Q: What does r2SCAN meta-GGA give for orthorhombic Zr<sub>2</sub>CSi (Pmmn) (at p = 4.5 GPa)?
A: The longest distance from C to its first shell of neighbours is 2.559 Å and the change in volume is -2.810 %.